Calculated properties

A W substitutional on Hf in monoclinic HfZrO₄ (Pc, #7) (ordered alloy structure) was studied in HSE06 (remark: some electrons of W_Hf(-3) may be the host's own), where its metastable ε(3-/2-) − Ev equals 4.99 eV and its metastable Ec − ε(3-/2-) equals 0.59 eV. Within HSE06, a N substitutional on O paired with a C substitutional on O in α-quartz SiO₂ (P3₂21, #154) (remark: C_O–N_O(+3) may not be converged; the host may rearrange around C_O–N_O(+3)) is found to have a metastable ε(2+/3+) − Ev of 1.86 eV and a metastable Ec − ε(2+/3+) of 5.92 eV. C on O's site next to Sn on In's site in bixbyite In2O3 (Ia-3) was studied in HSE06, where its metastable ε(3+/4+) − Ev equals 1.95 eV, its metastable Ec − ε(3+/4+) equals 0.65 eV, its metastable ε(2+/3+) − Ev equals 2.00 eV, its metastable Ec − ε(2+/3+) equals 0.61 eV, its metastable ε(+/2+) − Ev equals 2.34 eV and its metastable Ec − ε(+/2+) equals 0.26 eV. Sn on Hf's site next to W on Hf's site in monoclinic HfO2 (P21/c) was studied in r²SCAN, where its metastable ε(-/0) − Ev equals 3.90 eV and its metastable ε(2-/-) − Ev equals 3.63 eV. Within HSE06, a Si-on-N antisite paired with a Si-on-N antisite in β-Si₃N₄ (remark: Si_N–Si_N(-4) may not be converged; some electrons of Si_N–Si_N(-4) may be the host's own) is found to have a metastable ε(4-/3-) − Ev of 5.03 eV and a metastable Ec − ε(4-/3-) of 0.74 eV. A Si substitutional on Al paired with a Si substitutional on Al in θ-Al₂O₃ was studied in HSE06, where its metastable ε(+/2+) − Ev equals 5.75 eV, its metastable Ec − ε(+/2+) equals 0.82 eV, its metastable ε(0/+) − Ev equals 4.80 eV, its metastable Ec − ε(0/+) equals 1.77 eV, its metastable ε(2-/-) − Ev equals 5.75 eV and its metastable Ec − ε(2-/-) equals 0.82 eV. Within r²SCAN, O on P's site next to Te on P's site in zinc-blende GaP (F-43m) (remark: the host may rearrange around O_P–Te_P(0)) is found to have a metastable ε(0/+) − Ev of 0.29 eV. A Li substitutional on Ga paired with a Li substitutional on Ga in beta-Ga₂O₃ (C2/m, #12) was studied in PBE0, where its metastable ε(2-/-) − Ev equals 2.57 eV and its metastable ε(3-/2-) − Ev equals 2.55 eV.